Relaxed structures from a DFT study of Ga on P's site in GaP (F-43m)

They can include metastable forms and reference structures, such as a clean host or a free molecule. Learned potentials proposed many of the starting structures, and made any amorphous part.

A periodic cell (Ga109P107, charge -2), relaxed in HSE06:
216
Lattice="0 0 16.3558 0 16.3559 0 -16.3559 0 0" pbc="T T T"
Ga -10.911 -0.001 0.001
Ga -13.614 2.742 0.012
Ga -2.723 2.698 0.002
Ga -0.001 5.444 0.001
Ga -2.723 8.186 0.001
Ga -5.466 10.889 0.012
Ga -0.001 10.93 -0.001
Ga -13.655 13.632 -0.001
Ga -8.169 13.632 0.001
Ga -2.714 13.636 0.009
Ga -0.004 16.346 0.01
Ga -5.423 16.354 0.002
P -14.966 1.391 1.342
P -4.115 12.241 1.342
P -9.54 1.363 1.362
P -4.112 1.387 1.384
P -12.248 4.108 1.364
P -6.832 4.107 1.361
P -1.362 4.081 1.363
P -14.993 6.816 1.362
P -9.541 6.816 1.362
P -4.088 6.815 1.362
P -12.25 9.525 1.36
P -6.833 9.523 1.364
P -1.363 9.55 1.362
P -14.97 12.245 1.381
P -9.541 12.269 1.362
P -12.275 14.994 1.361
P -6.806 14.993 1.363
Ga -1.366 14.998 1.358
Ga -13.655 0.001 2.724
Ga -8.169 -0.001 2.723
Ga -10.904 2.726 2.727
Ga -5.465 2.74 2.712
Ga 0 2.701 2.725
Ga -2.723 5.445 2.723
Ga -13.63 5.453 2.727
Ga -8.183 5.459 2.725
Ga -10.898 8.173 2.724
Ga -5.451 8.179 2.727
Ga -0.002 8.187 2.723
Ga -13.617 10.893 2.71
Ga -8.177 10.906 2.727
Ga -2.725 10.931 2.724
Ga -10.912 13.633 2.723
Ga -5.426 13.631 2.724
Ga -0.012 13.643 2.713
Ga -2.715 16.346 2.72
P -12.267 1.362 4.085
P -6.815 1.367 4.092
P -1.382 1.391 4.115
P -14.994 4.089 4.086
P -9.54 4.092 4.09
P -4.092 4.09 4.091
P -12.265 6.817 4.09
P -6.816 6.815 4.091
P -1.363 6.816 4.087
P -14.99 9.543 4.09
P -9.541 9.541 4.09
P -4.086 9.543 4.086
P -1.344 12.245 4.111
P -12.267 12.266 4.09
P -6.814 12.27 4.086
P -14.969 14.975 4.111
P -9.541 14.994 4.087
P -4.115 15.014 4.114
Ga -0.001 0.001 5.425
Ga -13.633 2.724 5.448
Ga -8.176 2.725 5.449
Ga -16.354 5.452 5.45
Ga -5.45 5.451 5.449
Ga -13.632 8.181 5.448
Ga -10.906 10.908 5.448
Ga -5.449 10.908 5.448
Ga -8.177 13.629 5.45
Ga -2.725 13.632 5.425
Ga -10.904 0.003 5.45
Ga -2.713 2.742 5.466
Ga -10.905 5.452 5.451
Ga -8.177 8.18 5.451
Ga -2.727 8.18 5.45
Ga -0.015 10.892 5.463
Ga -13.617 13.645 5.463
Ga -5.466 16.343 5.466
P -14.995 1.362 6.813
P -9.54 1.366 6.816
P -4.092 1.367 6.815
P -12.267 4.089 6.813
P -6.815 4.09 6.815
P -1.361 4.108 6.832
P -14.99 6.817 6.815
P -9.541 6.816 6.814
P -4.091 6.816 6.816
P -12.267 9.542 6.813
P -6.814 9.542 6.814
P -1.364 9.525 6.831
P -14.99 12.265 6.813
P -9.541 12.266 6.815
P -4.086 12.27 6.813
P -12.25 14.995 6.831
P -6.833 14.992 6.832
P -1.363 14.994 6.805
Ga -13.63 0.003 8.176
Ga -8.184 0.002 8.184
Ga -2.723 -0.001 8.169
Ga -16.353 2.726 8.177
Ga -10.905 2.727 8.176
Ga -5.449 2.725 8.177
Ga -13.629 5.452 8.175
Ga -8.177 5.452 8.176
Ga -2.726 5.459 8.184
Ga -10.905 8.18 8.176
Ga -5.452 8.18 8.176
Ga 0 8.173 8.182
Ga -13.632 10.908 8.174
Ga -8.177 10.905 8.175
Ga -2.727 10.906 8.176
Ga -10.898 13.631 8.182
Ga -5.451 13.629 8.177
Ga -0.002 13.633 8.169
P -12.265 1.366 9.54
P -6.815 1.366 9.541
P -1.362 1.363 9.54
P -14.99 4.091 9.54
P -9.54 4.09 9.54
P -4.09 4.091 9.541
P -12.266 6.816 9.54
P -6.815 6.815 9.54
P -1.362 6.816 9.54
P -14.99 9.541 9.539
P -9.541 9.541 9.54
P -4.091 9.54 9.54
P -12.265 12.266 9.539
P -6.816 12.265 9.54
P -1.363 12.268 9.539
P -14.993 14.994 9.54
P -9.54 14.993 9.54
P -4.088 14.993 9.54
Ga -10.896 0.002 10.896
Ga -5.45 0.002 10.905
Ga -0.001 -0.001 10.911
Ga -13.631 2.725 10.904
Ga -8.175 2.727 10.905
Ga -2.727 2.725 10.905
Ga -10.904 5.452 10.904
Ga -5.451 5.451 10.905
Ga 0.001 5.459 10.897
Ga -13.629 8.18 10.904
Ga -8.177 8.179 10.904
Ga -2.726 8.172 10.896
Ga -16.354 10.906 10.903
Ga -10.905 10.905 10.904
Ga -5.45 10.907 10.904
Ga -13.63 13.629 10.903
Ga -8.183 13.631 10.897
Ga -2.723 13.632 10.911
P -1.363 4.107 12.249
P -1.361 9.523 12.247
P -12.248 14.992 12.247
P -6.831 14.994 12.249
P -14.989 1.367 12.266
P -9.54 1.366 12.265
P -4.084 1.36 12.269
P -12.266 4.09 12.266
P -6.813 4.088 12.268
P -14.99 6.815 12.264
P -9.54 6.815 12.266
P -4.09 6.815 12.265
P -12.267 9.542 12.266
P -6.815 9.541 12.266
P -14.994 12.27 12.266
P -9.54 12.265 12.264
P -4.092 12.264 12.265
P -1.362 14.993 12.274
Ga -8.175 0.002 13.631
Ga -10.904 2.725 13.631
Ga -5.447 2.722 13.634
Ga -0.013 2.74 13.616
Ga -13.631 5.451 13.631
Ga -8.175 5.451 13.629
Ga -2.727 5.451 13.631
Ga -16.353 8.179 13.63
Ga -10.905 8.18 13.628
Ga -5.449 8.179 13.631
Ga -13.633 10.908 13.632
Ga -8.176 10.907 13.631
Ga -2.713 10.889 13.614
Ga -10.904 13.629 13.63
Ga -5.465 13.644 13.616
Ga -13.614 16.343 13.614
Ga 0 13.631 13.654
Ga -2.723 16.354 13.657
P -12.265 1.367 14.988
P -6.811 1.36 14.996
P -1.34 1.387 14.969
P -14.989 4.09 14.988
P -9.54 4.09 14.99
P -4.084 4.087 14.996
P -12.265 6.815 14.989
P -6.815 6.815 14.99
P -1.362 6.815 14.993
P -14.995 9.543 14.994
P -9.54 9.54 14.989
P -4.092 9.541 14.988
P -1.382 12.241 14.965
P -12.267 12.27 14.994
P -6.815 12.264 14.989
P -14.966 15.013 14.965
P -9.54 14.993 14.993
P -4.112 14.971 14.969
Ga -8.175 2.725 16.354
Ga -10.896 5.459 16.354
Ga -5.45 5.451 16.354
Ga -13.63 8.18 16.353
Ga -8.184 8.172 16.354
Ga -10.904 10.906 16.353
